Calculations on PbRu2S6 in P-31m (at 6 GPa) with DFT (r2SCAN) yield a theoretical electronic band gap of 0.00 eV.
With PBE0-1/3, we obtain for ordered Sn0.25Ge0.5Si0.25S2 in P-4 (constrained to the SnGe2SiSe8 lattice) a theoretical electronic band gap of 4.72 eV.
With hybrid DFT (HSE06), we obtain for Ta2Nb2Cr6CoNi in P2/m a theoretical electronic band gap of 0.00 eV.
With HISS, we obtain for TiPtNi2Ge2 in P4mm a theoretical electronic band gap of 0.00 eV.